Crystal	Space group	Method	Remark	Result
Ag2PO3F	C2/c	DFT-r2SCAN	-	F 2p PDOS per atom integrated over occupied states 5.5; fluorine 2p band centre (filled states only, valence band top at zero) -6.54 eV
K2CuRhCl6	Fm-3m, No. 225	r2SCAN + spin-orbit coupling	-	valence-band spin splitting 0.00 meV; linear-in-k valence-band spin-splitting parameter 0.00 eV Å; conduction-band spin splitting Δc 0.00 meV; k-linear conduction-band spin-splitting coefficient 0.00 eV Å
Mn4Co3Ni	I4/mmm, No. 139	DFT-r2SCAN	-	mean Bader atomic volume of manganese 10.7 Å^3; mean Bader atomic volume of cobalt 12.6 Å^3; mean Bader atomic volume of nickel 13.0 Å^3
V4SiC2P	P-6m2	DFT-r2SCAN	metallic, and in good metals electrons carry most of the heat	electron thermal conductivity ke at 300 K (WF law) 24 W/m-K; ratio of bulk to shear moduli (K/G) 1.73; compressional wave velocity 8.63 km s⁻¹; transverse elastic wave velocity vt 4.93 km s⁻¹; mean sound speed 5.48 km s⁻¹; TD 730 K; κL,min 2.1 W/m-K
VMoRu2	P4/mmm	DFT-r2SCAN	-	shear modulus 107 GPa; modulus of elasticity 285 GPa; Poisson's ratio 0.33; density ρ 10.3 g cm⁻³; bulk modulus of elasticity 280 GPa; universal anisotropy factor AU 0.22
CsSb2	C2/m, No. 12	r2SCAN+rVV10	-	calculated band gap 0.84 eV
Ca2IrGa12	P4/mmm, No. 123	DFT-r2SCAN	-	heat of formation -0.38 eV atom⁻¹
MoFe4Ni	F-43m, No. 216	DFT-r2SCAN	-	reflectance (λ = 450 nm) 60 %; reflectance (λ = 550 nm) 58 %; reflectance (λ = 633 nm) 59 %; reflectance (λ = 650 nm) 60 %
InUBr5	C2/c, No. 15	r2SCAN+U	-	atomic volume 39.6 Å³ per atom
Cs2Tl2MnCl6	C2/m, No. 12	r2SCAN+U+rVV10	-	Cs 5p PDOS per atom integrated over occupied states 6.0; cesium 5p band centre (filled states only, valence band top at zero) -7.30 eV; Tl 6s PDOS per atom integrated over occupied states 1.9; thallium 6s band centre (filled states only, valence band top at zero) -3.64 eV; Tl 6p PDOS per atom integrated over occupied states 0.8; Mn 3d PDOS per atom integrated over occupied states 5.2
DyCuAl	P-62m, No. 189	DFT-r2SCAN	-	Cu–Al nearest-neighbor distance 2.58 Å; Dy–Cu nearest-neighbor distance 2.90 Å
Li2GeVO5	P4/nmm, No. 129	r2SCAN+U	-	mean Bader atomic volume of lithium 3.2 Å^3; mean Bader atomic volume of germanium 7.6 Å^3; mean Bader atomic volume of vanadium 7.6 Å^3; mean Bader atomic volume of oxygen 14.8 Å^3
Rb2Na12Te7	P-6, No. 174	r2SCAN+rVV10	-	avg. Bader charge (Rb) 0.78 e; avg. Bader charge (Na) 0.82 e; avg. Bader charge (Te) -1.63 e
BaPd2Si2	C2/c, No. 15	DFT-r2SCAN	-	heat of formation -0.77 eV atom⁻¹
La4Cu2N	I4/mmm, No. 139	DFT-r2SCAN	-	imaginary dielectric function ε2 (interband only) at 3 eV 8.3; imaginary dielectric function ε2 (interband only) at 5 eV 6.2
YPO4·2H2O	C2/c, No. 15	r2SCAN+rVV10	-	ratio of bulk to shear moduli (K/G) 2.63; compressional wave velocity 6.21 km s⁻¹; transverse elastic wave velocity vt 3.12 km s⁻¹; mean sound speed 3.50 km s⁻¹; TD 492 K; κL,min 1.5 W/m-K
ScCrF5	P2_1/c, No. 14	r2SCAN+U	-	energy above hull (E_hull) 24 meV per atom; density ρ 3.07 g cm⁻³
Zr4C2SbP	P-6m2, No. 187	DFT-r2SCAN	-	atomic volume 16.9 Å³ per atom
LaIn8	I4/mmm, No. 139	DFT-r2SCAN	-	reflectance (λ = 450 nm) 81 %; reflectance (λ = 550 nm) 83 %; reflectance (λ = 633 nm) 82 %; reflectance (λ = 650 nm) 83 %
Ba6Rh2Pt	P-31m	DFT-r2SCAN	-	total magnetic moment per atom 0.10 μB/atom
C12H20N4O12P4	P-1, No. 2	r2SCAN+rVV10	-	compression modulus 23 GPa
H5BNCl	Cmc2_1, No. 36	r2SCAN+rVV10	-	absolute value of eQV_zz/h at the boron nucleus 2.22 MHz; highest B NQR frequency 1.27 MHz; principal component of the electric field gradient at the chlorine site 17.0 ×10²¹ V/m²; chlorine electric field gradient (EFG) asymmetry parameter 0.01; absolute value of eQV_zz/h at the chlorine nucleus 33.6 MHz; highest Cl NQR frequency 16.8 MHz
Y5Al4	P2_1/c, No. 14	DFT-r2SCAN	-	resistivity × MFP, worst axis 44.6 ×10⁻¹⁶ Ω m²
Sr7CaMnTi7O24	R3m, No. 160	r2SCAN+U	-	energy above hull (E_hull) 10 meV per atom; density ρ 5.03 g cm⁻³